r2SCAN+rVV10 predicts that atomic H adsorbed on amorphous SiO2 with 4.1 Si-CH3 per nm² (coverage 0.69 per nm², reacted: CH4 (with CH3 from the surface, unbound)) (remark: not checked against measurements; one small patch, and a learned potential made the glass; other products may be lower) has a reactive adsorption energy relative to the gas-phase molecule (negative = exothermic) of -0.82 eV.